According to DFT (LDA), a neutral calcium-site vacancy (VCa) in Ca2Pt7CuP3 (space group I-4m2, tetragonal) (26-atom cell) has a density of states within about 0.4 eV of the Fermi level of 0.482 states/eV per atom.

According to DFT (r2SCAN), TaRh6Pt5 (space group Cmmm, orthorhombic) has a calculated band gap of 0.00 eV.

At the r²SCAN+rVV10 level, PbClI (100) (space group P4/nmm, tetragonal) (7.1 Å film) shows an electron affinity of 3.89 eV.

At the r²SCAN+rVV10 level, silicon on the phosphorus site (SiP) (site 2 of 2) in Al7P2As3Sb2 (space group R3m, rhombohedral) (1 in 8) (remark: doubtful: the moment doesn't fit the electron count, so bands are partly filled on this k-mesh) shows a net spin moment of the cell of 0.556 μB and a largest spin moment on one atom of 0.050 μB.

According to rev-vdW-DF2, a neutral selenium self-interstitial (Se(i)) in Sc4CSe3 (space group Cmmm, orthorhombic) (32-atom cell, from the pure elements) (remark: doubtful: it includes the strain energy of another functional's geometry) has a formation energy of 1.96 eV.

According to DFT-PBEsol, Y3Pb2Si2 (space group P-1, triclinic) has a density of states within about 0.4 eV of the Fermi level of 0.484 states/eV per atom.

At the hybrid DFT (HSE06) level, Lu substituting for Ba in NiAs-type BaO (space group P63/mmc) (1 in 18) shows a largest spin moment on one atom of 0.025 μB.

At the DFT (r2SCAN) level, scandium on the titanium site (ScTi) in TiNb2Pt (space group P42/mmc, tetragonal) (1 in 8) shows a lattice constant a of 5.140 Å, a lattice constant c of 5.138 Å, a mean distance from the doped site to its 14 nearest neighbours of 3.013 Å and a change in volume per atom of 0.709 %.